Ti2Ni2Al [P4/mbm], Ag substituting for Ni, 1 in 12 | r2SCAN+rVV10 (remark: doubtful: it includes the strain energy of another functional's geometry) | substitutional energy 1.47 eV